DFT results

According to PBEsol+DMFT, 1T-NbS2 in P-3m1 has a largest long-lived d-shell local moment in the paramagnetic state of 0.149 Bohr magnetons, a max. d-shell μ_inst of 1.675 Bohr magnetons and a quasiparticle mass enhancement 1/Z of 1.118.

According to PBEsol0+SOC, CdZn3GeO6 in R3m, no. 160 has a calculated direct band gap of 2.103 eV.

At the DFT-LDA level, Ge2As2Te5 in P-3m1 (-2.25% uniaxial strain along [11-20]) shows a calculated band gap E_g of 0.20 eV.

According to rev-vdW-DF2, Li2HgSiS2Se2 in C2, no. 5 (remark: doubtful) has a harmonic mean of the directional hole effective masses of 1.330 m_e.